crystal & system & method & remark & forward intrinsic coercive field (maximum-slope estimate from the switching path) [MV/cm] & intrinsic coercive field from the maximum slope of the switching path, backward [MV/cm] \\
\hline
Hf$_{0.5}$Zr$_{0.5}$O$_2$:Zn (Pca2₁, 3.12% cation-site substitution, 1.56% of O sites vacant for charge balance) & 0% biaxially strained (111) film, disorder represented by a single Zr$_{16}$Hf$_{15}$ZnO$_{63}$ SQS, concerted polarization flip, polar and spacer layers exchanging roles & GGA-PBEsol & the same calculation in r2SCAN+rVV10 missed its lab check; real films switch at far lower fields & 11.4 & 9.8 \\
polar orthorhombic (Pca21) HfO2 with La on 6.25% of the cation sites and compensating vacancies on 1.56% of the O sites & (111) film at 0% biaxial strain, one quasi-random Hf30La2O63 cell, uniform polarization reversal with oxygen crossing the cation planes, through Pbcm & r²SCAN & the same calculation in r2SCAN+rVV10 missed its lab check; real films switch at far lower fields & 18.9 & 18.1 \\
polar orthorhombic (Pca21) HfO2 with Al on 3.12% of the cation sites, Y on 3.12% of the cation sites and compensating vacancies on 1.56% of the O sites & stress-free, one quasi-random Hf30AlYO63 cell, uniform polarization reversal with the polar and spacer layers swapping roles & r²SCAN & the same calculation in r2SCAN+rVV10 missed its lab check; another path to the same state is lower; real films switch at far lower fields & 18.0 & 12.0 \\
polar orthorhombic (Pca21) HfO2 with uncompensated vacancies on 3.12% of the O sites & (111) film at 0% biaxial strain, Hf32O62 cell, uniform polarization reversal through the tetragonal structure & LDA & the same calculation in r2SCAN+rVV10 missed its lab check; real films switch at far lower fields & 19.4 & 19.4 \\
polar orthorhombic (Pca21) HfO2 with Ce on 12.5% of the cation sites & (111) film at 0% biaxial strain, one quasi-random Hf28Ce4O64 cell, uniform polarization reversal through the tetragonal structure & LDA & the same calculation in r2SCAN+rVV10 missed its lab check; real films switch at far lower fields & 13.2 & 12.5 \\
wurtzite AlN with 16.7% Mg and 16.7% Zr on the cation sublattice & (0001) thin film, in-plane biaxial strain +1%, one Al$_{32}$Mg$_8$Zr$_8$N$_{48}$ quasirandom supercell, homogeneous ferroelectric switching along the path through the planar h-BN-like configuration & LDA & the same calculation in r2SCAN+rVV10 missed its lab check; real films switch at far lower fields & 17.2 & 16.6 \\
ZrO$_2$ (polar orthorhombic, No. 29) doped with Ca and W on 3.12% and 3.12% of the cation sites respectively & zero stress, single Zr$_{30}$CaWO$_{64}$ SQS cell, homogeneous polarization switching with polar and spacer layers interchanged & r²SCAN & the same calculation in r2SCAN+rVV10 missed its lab check; real films switch at far lower fields & 7.7 & 7.0 \\
HfO$_2$ (polar orthorhombic, No. 29) doped with Al and Ta on 6.25% and 6.25% of the cation sites respectively & 0% biaxially strained (001) film, disorder represented by a single Hf$_{28}$Al$_2$Ta$_2$O$_{64}$ SQS, concerted polarization flip, polar and spacer layers exchanging roles & LDA & the same calculation in r2SCAN+rVV10 missed its lab check; real films switch at far lower fields & 24.1 & 23.2 \\
ZrO$_2$:Tm (Pca2₁, 6.25% cation-site substitution, 1.56% of O sites vacant for charge balance) & zero external stress, single Zr$_{30}$Tm$_2$O$_{63}$ SQS cell, concerted ferroelectric switching by O migration across the cation layers via Pbcm & GGA-PBEsol & the same calculation in r2SCAN+rVV10 missed its lab check; real films switch at far lower fields & 15.8 & 14.7 \\
wurtzite-type Zn$_{0.67}$Mg$_{0.33}$O containing Al at 8.33% of cation sites and charge-balancing cation vacancies at 4.17% of cation sites & unstressed, one Zn$_{26}$Mg$_{16}$Al$_4$O$_{48}$ SQS, uniform polarity inversion across the flat-layer hexagonal state & LDA & the same calculation in r2SCAN+rVV10 missed its lab check; real films switch at far lower fields & 6.2 & 6.7 \\
wurtzite AlN with 8.33% Zn and 8.33% Ti on the cation sublattice & (0001) thin film, in-plane biaxial strain +3%, one Al$_{40}$Zn$_4$Ti$_4$N$_{48}$ quasirandom supercell, homogeneous ferroelectric switching along the path through the planar h-BN-like configuration & LDA & the same calculation in r2SCAN+rVV10 missed its lab check; real films switch at far lower fields & 15.2 & 14.7 \\
HfO$_2$ (polar orthorhombic, No. 29) doped with Ba and W on 6.25% and 6.25% of the cation sites respectively & zero stress, single Hf$_{28}$Ba$_2$W$_2$O$_{64}$ SQS cell, homogeneous polarization switching with polar and spacer layers interchanged & r2SCAN+rVV10 & this method missed its lab check; another path to the same state is lower; real films switch at far lower fields & 6.1 & 9.4 \\
ZrO$_2$ (polar orthorhombic, No. 29) doped with Sr and Ta on 6.25% and 12.5% of the cation sites respectively & zero stress, single Zr$_{26}$Ta$_4$Sr$_2$O$_{64}$ SQS, homogeneous polarization switching via the tetragonal phase & r2SCAN+rVV10 & this method missed its lab check; probably an upper bound; the tetragonal structure is distorted; real films switch at far lower fields & 9.5 & 8.7 \\
ZrO$_2$ (polar orthorhombic, No. 29) doped with Ba and W on 3.12% and 3.12% of the cation sites respectively & zero stress, single Zr$_{30}$BaWO$_{64}$ SQS, homogeneous polarization switching via the tetragonal phase & r²SCAN & the same calculation in r2SCAN+rVV10 missed its lab check; real films switch at far lower fields & 6.3 & 6.9 \\
polar orthorhombic (Pca21) HfO2 with Lu on 6.25% of the cation sites and compensating vacancies on 1.56% of the O sites & (111) film at +2% biaxial strain, one quasi-random Hf30Lu2O63 cell, uniform polarization reversal with the polar and spacer layers swapping roles & GGA-PBEsol & the same calculation in r2SCAN+rVV10 missed its lab check; another path to the same state is lower; real films switch at far lower fields & 16.2 & 13.9 \\
polar orthorhombic (Pca21) HfO2 with Ca on 6.25% of the cation sites and compensating vacancies on 3.12% of the O sites & (111) film at +2% biaxial strain, one quasi-random Hf30Ca2O62 cell, uniform polarization reversal with the polar and spacer layers swapping roles & LDA & the same calculation in r2SCAN+rVV10 missed its lab check; real films switch at far lower fields & 7.3 & 4.2 \\
wurtzite ZnO with Na on 8.33% of the cation sites and Y on 8.33% of the cation sites & stress-free, one quasi-random Zn40Na4Y4O48 cell, uniform polarization reversal through the layered hexagonal structure & GGA-PBEsol & the same calculation in r2SCAN+rVV10 missed its lab check; real films switch at far lower fields & 12.4 & 11.8 \\
polar orthorhombic (Pca21) Hf0.5Zr0.5O2 with La on 3.12% of the cation sites and P on 3.12% of the cation sites & stress-free, one quasi-random Hf15Zr15LaPO64 cell, uniform polarization reversal with the polar and spacer layers swapping roles & r²SCAN & the same calculation in r2SCAN+rVV10 missed its lab check; real films switch at far lower fields & 11.4 & 6.8 \\
Hf$_{0.5}$Zr$_{0.5}$O$_2$ (polar orthorhombic, No. 29) doped with Ge and Ti on 3.12% and 3.12% of the cation sites respectively & zero stress, single Hf$_{15}$Zr$_{15}$GeTiO$_{64}$ SQS, homogeneous polarization switching via the tetragonal phase & r²SCAN & the same calculation in r2SCAN+rVV10 missed its lab check; real films switch at far lower fields & 8.7 & 10.9 \\
Hf$_{0.25}$Zr$_{0.75}$O$_2$:Sr (Pca2₁, 3.12% cation-site substitution, 1.56% of O sites vacant for charge balance) & zero stress, single Zr$_{24}$Hf$_7$SrO$_{63}$ SQS cell, homogeneous polarization switching with polar and spacer layers interchanged & LDA & the same calculation in r2SCAN+rVV10 missed its lab check; real films switch at far lower fields & 9.5 & 8.6 \\
wurtzite AlN with 25% Be and 25% Ti on the cation sublattice & unstressed, one Al$_{24}$Be$_{12}$Ti$_{12}$N$_{48}$ SQS, uniform polarity inversion across the flat-layer hexagonal state & GGA-PBEsol & the same calculation in r2SCAN+rVV10 missed its lab check; real films switch at far lower fields & 8.8 & 7.3 \\
wurtzite AlN with 16.7% Mg and 16.7% Ti on the cation sublattice & (0001) thin film, in-plane biaxial strain -1%, one Al$_{32}$Mg$_8$Ti$_8$N$_{48}$ quasirandom supercell, homogeneous ferroelectric switching along the path through the planar h-BN-like configuration & r2SCAN+rVV10 & this method missed its lab check; real films switch at far lower fields & 30.0 & 29.3 \\
HfO$_2$:Be (Pca2₁, 3.12% cation-site substitution, 1.56% of O sites vacant for charge balance) & (001) film with ε$_{xx}$ = ε$_{yy}$ = -2% in the film plane, one Hf$_{31}$BeO$_{63}$ SQS supercell, homogeneous reversal via space group Pbcm, O atoms traversing the cation planes & LDA & the same calculation in r2SCAN+rVV10 missed its lab check; real films switch at far lower fields & 21.9 & 20.0 \\
HfO$_2$ (polar orthorhombic, No. 29) doped with Sr and Ta on 3.12% and 6.25% of the cation sites respectively & zero external stress, single Hf$_{29}$Ta$_2$SrO$_{64}$ SQS cell, concerted ferroelectric switching by O migration across the cation layers via Pbcm & LDA & the same calculation in r2SCAN+rVV10 missed its lab check; real films switch at far lower fields & 19.6 & 20.2 \\